Formula  Case  Functional  Remark  Result  observed
olivine-type Ca2GeO4(010)/tetragonal SrTiN2(001) junction  -  r2SCAN+rVV10  -  work per unit area to separate the interface into two free surfaces 0.89 J m⁻²; shortest interatomic distance across the interface 2.22 angstrom; potential step due to the interface dipole -0.29 eV  -
Te_P at the Au(001)/InP(001) interface  0.72×10¹⁴ cm⁻²  r2SCAN  the Fermi level reaches a band edge; an idealized interface; this method failed its lab check on Si and Ge  dopant-induced shift of the electron Schottky barrier -0.16 eV  -
a-ZrO2 with a crystalline Zr3Nb overlayer, interfacial oxygen 4.5 nm⁻²  -  r2SCAN  a learned potential made the glass  work function Φ of the detached electrode 3.979 eV; unrelaxed work of separation 4.206 J m⁻²  -
cubic TiC(100)/pyrite-type RuTe2(100) junction  -  r2SCAN+rVV10  -  shortest interatomic distance across the interface 2.22 angstrom; potential step due to the interface dipole -0.01 eV  -
hexagonal ScB2(11-20)/hexagonal GaN(11-20) Schottky contact  -  r2SCAN+rVV10 with HSE06 band edges  this method failed a lab check: a barrier's change between two metals on one substrate  n-type Schottky barrier height 0.34 eV; p-type Schottky barrier height 2.86 eV  -
cubic Co2MnSi(110)/fcc Rh(110) junction  -  r2SCAN+rVV10  -  work per unit area to separate the interface into two free surfaces 4.66 J m⁻²; shortest interatomic distance across the interface 2.43 angstrom; work function of Co2MnSi minus that of Rh 0.21 eV  -
I41/amd Sn(110) on Fm-3m CrN(100)  -  r2SCAN+rVV10  this method failed a lab check: work of separation  work per unit area to separate the interface into two free surfaces 0.93 J m⁻²  -
HfSe2 on PtS2  -  r2SCAN+rVV10 with HSE06 band edges  this method failed a lab check: barrier for holes  valence band offset ΔEv (positive if lower in HfSe2) -1.002 eV  -
bcc Cr(100)/cubic Si(100) Schottky contact  -  r2SCAN+rVV10 with HSE06 band edges  this method failed a lab check: a barrier's change between two metals on one substrate  n-type Schottky barrier height 0.62 eV; p-type Schottky barrier height 0.50 eV  Cr on Si: Schottky barrier for electrons 0.61 eV (n-type Si), Schottky barrier for holes 0.5 eV (300 K, p-type, approximate)
Pnnm OsP2(010) on C2/m Ga4GeO8(20-1)  -  r2SCAN+rVV10 with HSE06 band edges  -  valence band offset ΔEv (positive if lower in Ga4GeO8) 3.51 eV; conduction band offset ΔEc (positive if lower in Ga4GeO8) 0.64 eV  -
tetragonal ZnSnAs2(110)/tetragonal AlGaAs2(100) [zincblende (110)] interface  -  r2SCAN+rVV10 with HSE06 band edges  not checked against measurements  valence band offset ΔEv (positive if lower in AlGaAs2) 0.38 eV; conduction band offset ΔEc (positive if lower in AlGaAs2) -0.73 eV  -
hexagonal LaGa2(0001)/rhombohedral Ga2O3(0001) junction  -  r2SCAN+rVV10  -  shortest interatomic distance across the interface 2.55 angstrom; potential step due to the interface dipole 0.14 eV  -